r2SCAN+rVV10 run on Li₂Mo₃N₂S₄ [Cm, No. 8] finished: volumetric mass density = 5.14 g/cc, E_coh per atom = 4.87 eV/atom
r2SCAN+U run on MnSbF₈ [C2/c, No. 15] finished: volumetric mass density = 4.06 g/cc, decomposition energy ΔEd (compound minus competing phases) = 40 meV/atom
r²SCAN run on Rh₃Tl₄Bi₂ intermetallic [I4/mcm, No. 140] finished: volumetric mass density = 12.91 g/cc, decomposition energy ΔEd (compound minus competing phases) = 50 meV/atom, E_coh per atom = 3.29 eV/atom, electronic DOS g(EF) = 0.49 per eV per atom
r2SCAN+U run on CoMnFeO₃F [Pnma, No. 62] finished: volumetric mass density = 4.87 g/cc